Calculated properties

Within ωB97M-V//r2SCAN+rVV10, the ligand transfer O* + Hacnac → O-H* + acnac* (acnac = 4-iminopent-2-en-2-olate), which hands acnac to a top Si atom (originally bonded to 4 O) on amorphous SiO2 bearing 1.4 free OH groups per nm² (1.45 nm² slab cell) (remark: not checked against measurements; another Si also takes a fifth neighbour, which the equation doesn't show; one patch of a glass that a learned potential made; the site is in a strained three-membered ring; the surface is metastable, as it has a lower form) is found to have a reactant adsorption energy before reaction (negative means binding) of -2.33 eV and an E(product) − E(separated reactants) of -1.20 eV.

The etch step (*Si)3SiBr + Cl(g) → Si-Cl-Si, with the radical bridging the two atoms whose bond has parted (Cl• breaking the Si-Si back bond) on Si(111), with one Br on each top Si atom (1.15 nm² cell) was studied in HSE06-D3(BJ)//r2SCAN+rVV10 with a CCSD(T) cluster correction (remark: not checked against measurements; the gas has taken charge in one state, which semilocal DFT tends to put too low; without the halogen atom's spin-orbit coupling), where its reactant adsorption energy before reaction (negative means binding) equals -0.15 eV.